Computed values

wurtzite AlN (P63mc), vacancy of Al next to a vacancy of N, charge -1, spin 1/2, about Cs symmetry, nucleus: Al with 4 N at 1.85 to 1.91 Å, 3.03 Å from the atom with the most spin, mean of 2 alike by PBEsol on HSE06 geometries (remark: the isotropic part lacks core polarization) => a_iso(²⁷Al) 12.5 MHz, ²⁷Al anisotropic hyperfine constant b (A∥ = a + 2b) 0.93 MHz
gas-phase ion-pair formation e⁻ + Me-amd → CH3NC(CH3)N⁺ (rearranged) + CH3⁻ + e⁻, parent molecule: the neutral radical of the N,N'-dimethylacetamidinato ligand by PBE0-D3(BJ)//ωB97X-D3(BJ) (remark: not checked against measurements) => reaction threshold energy from thermochemistry at 0 K 9.81 eV
gas-phase reaction MoOF4 + Si(OH)3(Si(OH)3) → MoO(Si(OH)3)F3 + SiF(OH)3, second reactant: a molecular model of an oxygen vacancy, which is an Si-Si bond; surface modeled: silica by ωB97M-V//ωB97X-D3(BJ) (ωB97X-V for some structures) (remark: another of the model's groups binds in the highest saddle, which may lie too low) => ratio of the Eckart tunneling-corrected to the uncorrected rate constant for the highest TS at 100 °C 1, ratio of the Eckart tunneling-corrected to the uncorrected rate constant for the highest TS at 200 °C 1, ratio of the Eckart tunneling-corrected to the uncorrected rate constant for the highest TS at 300 °C 1, ratio of the Eckart tunneling-corrected to the uncorrected rate constant for the highest TS at 400 °C 1
SiCl₂ adsorbed on α-cristobalite SiO₂(101) with a mixed termination of 2.4 trimethylsiloxy and 2.4 OH nm⁻², coverage 0.61 per nm², reacted: SiCH3Cl2 (with CH3 from the surface, on Si) by HSE06-D3//r²SCAN+rVV10 (remark: not checked against measurements; one of several forms of this termination; other products may be lower) => energy change on reactive adsorption of the gas-phase molecule (negative if exothermic) -2.04 eV
interstitial oxygen in amorphous indium gallium zinc oxide (In:Ga:Zn = 2:1:1), site hosting a peroxide anion at net defect charge 0, cation–O distances 2.09 Å (Ga) and 2.29 Å (In) for one atom, 2.18 and 2.19 Å (both In) for the other by HISS (remark: a learned potential made the glass; not checked against measurements, and a related check on crystals missed; one site in one model) => (0/2-) CTL below the CBM 1.30 eV, (0/2-) CTL above the VBM 1.95 eV
V_O defect in amorphous In-Ga oxide, In/Ga = 1/1, site-averaged by HSE06 (relaxed in HSE06) (remark: a learned potential made the glass; probably too shallow; leaves out levels buried in the valence band, so may be too shallow; some of its traps are shallow in r2SCAN, and may ionise in a larger cell) => occupied Kohn–Sham defect level relative to the CBM, q = 0 -1.53 eV
O atom elimination from SbO(OH) upon gas-phase electron capture to leave the Sb(OH)⁻ anion by B2GP-PLYP-D3(BJ)//ωB97X-D3(BJ) (remark: not checked against measurements) => reaction threshold energy from thermochemistry at 0 K 3.85 eV
amorphous HfO2 with 6.7 OH per nm², S atom (in CH3O3S; bonded to 3 O and C) of reacted MeSO3H (split into CH3O3S (on Hf) and H (on O)), coverage 0.84 per nm² by r²SCAN on r²SCAN+rVV10 geometries (remark: one small patch, and a learned potential made the glass; other products may be lower) => Bader atomic charge q(S) in the electronic ground state 3.25 e, S Bader charge (core-hole state, incl. hole charge) 2.41 e, Bader electrons gained by the adsorbate upon core-hole creation (overestimates the charge transfer) 0.14